DFT results

At the transition-state theory on rev-vdW-DF2//r2SCAN+rVV10 level, the reaction [C2H4S2]H* + Ru(EtCp)2 → [C2H4S2]Ru(EtCp)* + EtCpH (Ru(EtCp)2 = bis(ethylcyclopentadienyl)ruthenium) at a full inhibitor layer of 1,2-ethanedithiol (bound by ethanedithiol + NH2* → C2H5S2* + NH3; 3.4 per nm²) on NH₂/NH-terminated amorphous Si₃N₄ (4.3 NH₂/nm², 4.3 NH/nm²) (cell footprint 1.16 nm², gas pressure set to 10 Pa) (remark: not checked against measurements; crowded by its periodic images; its edge-sharing tetrahedra may be unusually reactive; one patch of a glass that a learned potential made; the reference layer relaxed to a lower form; the slab has a lower form; with estimated vibrations) shows an Arrhenius activation energy at 250 °C, relative to the adsorbed state of 1.54 eV and a log10 of the rate constant from the adsorbed state in s⁻¹ at 250 °C of -1.2.